{"formula": "uncovered (110) face of tungsten", "case": "surface W atom (bonded to 10 W, and to 3 C of the adsorbate; 0.1 Å above the adsorbate-free surface's top heavy atom) beside intact adsorbed Ru(EtCp)2, θ = 0.88 nm⁻²", "xc": "r2SCAN+rVV10", "remark": "partly dissociated, with a bond stretched by over 18%", "shortest W-W bond distance [Å]": 2.74, "longest W-W bond distance [Å]": 3.17, "d_min(W_surf–C_ads) [Å]": 2.10, "maximum W–C bond distance to the adsorbate [Å]": 2.42}